Crystal  Case  Theory  Remark  Result
an O vacancy with added NH near the interface of orthorhombic HfO2(100) on amorphous SiO2  0.7 Å into the orthorhombic HfO2 from interface 1  HSE06 hybrid DFT  one site in one model; a metastable level; the passivant doesn't stay bonded at the defect; includes a wider rearrangement of the stack; its depth differs with its charge; this method missed its lab check  Et − EV (+6/+5, o-HfO2) 1.84 eV; Et − EV (+5/+4, o-HfO2) 1.52 eV
H interstitial defect in the vicinity of the orthorhombic HfO2(100)/a-Al2O3 interface  3.5 Å into the amorphous Al2O3 from interface 1, bonded to 1 O at charge +1, bonded to 2 Al at charge -1  r2SCAN meta-GGA  one site in one model; its depth differs with its charge; the same calculation in HSE06 missed its lab check  Et − EV (+1/-1, o-HfO2) 3.27 eV